SrPb5Te6 [C2/m]
functional: r2SCAN meta-GGA
mean distance from the Pb site to its 6 nearest neighbours: 3.279 Å

Pb2P2O7 [C2/m]
functional: r2SCAN meta-GGA
mean distance from the Pb site to its 6 nearest neighbours: 2.544 Å

Pb2Si3O8 [C2/m]
functional: HSE06 hybrid DFT
mean distance from the Pb site to its 6 nearest neighbours: 2.767 Å

PbHg4Se2Te3 [C2/m]
functional: DFT (PBEsol)
mean distance from the Pb site to its 6 nearest neighbours: 3.037 Å

Pb5Se6 [C2/m]
functional: r2SCAN meta-GGA
mean distance from the Pb site to its 6 nearest neighbours: 3.014 Å

ordered Pb2Se2.5S0.5 [C2/m]
functional: DFT (PBEsol)
mean distance from the Pb site to its 6 nearest neighbours: 3.011 Å

Ni2AuAgPb4 [P2/m]
functional: r2SCAN meta-GGA
mean distance from the Pb site to its 6 nearest neighbours: 2.837 Å

PbSnZn2Te4 [C2/m]
functional: r2SCAN meta-GGA
mean distance from the Pb site to its 6 nearest neighbours: 3.204 Å

PbPtO4 [P2/m]
functional: DFT (PBEsol)
mean distance from the Pb site to its 6 nearest neighbours: 2.200 Å

MoPb3S6Se2 [C2/m]
functional: r2SCAN meta-GGA
mean distance from the Pb site to its 6 nearest neighbours: 2.760 Å